DFT results

1. Ba2Ag3In6 in P-62m, (10-10) surface, 22.3 Å film: PET-OMAD-S (machine-learned potential) γ_surf 0.6 J/m2
2. GaSc3O (10-10) in P63/mmc, #194, thickness t = 5.3 Å: HSEsol (remark: doubtful: it includes the strain energy of another functional's geometry) γ_surf 1.4 J/m2
3. RuRh2Pt6 in C2/m, (010) surface, 7.7 Å film: r2SCAN γ_surf 2.3 J/m2
4. Al2Au4Sr3 (010) in C2/m, #12, thickness t = 6.9 Å: HISS (remark: doubtful: it includes the strain energy of another functional's geometry) γ_surf 0.9 J/m2
5. CrLiKO4 (100) in I-4, #82, thickness t = 5.5 Å: PBEsol γ_surf 0.1 J/m2
6. Co2HfB2 (100) in I4/mmm, #139, thickness t = 5.1 Å: HSE06 (remark: doubtful: it includes the strain energy of another functional's geometry) γ_surf 3.6 J/m2
7. La2PtAl6Si4 in R-3m, (10-11) surface, 7.2 Å film: HSE06 (remark: doubtful: it includes the strain energy of another functional's geometry) γ_surf 1.2 J/m2
8. ZrCoGa2 in Cmcm, (010) surface, 9.4 Å film: r2SCAN γ_surf 1.8 J/m2
9. Ru3Nb (0001) in P63/mmc, #194, thickness t = 4.3 Å: rVV10 (remark: doubtful: it includes the strain energy of another functional's geometry) γ_surf 2.4 J/m2
10. Ag2HgI4 in I-42m, (101) surface, 11.3 Å film: GAM (remark: doubtful: it includes the strain energy of another functional's geometry) γ_surf 0.1 J/m2
11. AuKCl2 (100) in C2/m, #12, thickness t = 12.2 Å: r2SCAN γ_surf 0.1 J/m2
12. TiSe in P-6m2, (11-20) surface, 11.8 Å film: HISS (remark: doubtful: it includes the strain energy of another functional's geometry) γ_surf 1.1 J/m2
13. PbZnF6 (10-10) in R-3, #148, thickness t = 7.6 Å: r2SCAN γ_surf 0.7 J/m2
14. Sc2YN (11-20) in R-3m, #166, thickness t = 9.7 Å: LDA (remark: doubtful: it includes the strain energy of another functional's geometry) γ_surf 1.6 J/m2
15. Hf2Co2Zn in Immm, (010) surface, 10.3 Å film: mBEEF (remark: doubtful: it includes the strain energy of another functional's geometry) γ_surf 2.1 J/m2
16. CoZrSi (100) in P4/nmm, #129, thickness t = 13.0 Å: r2SCAN+rVV10 γ_surf 2.7 J/m2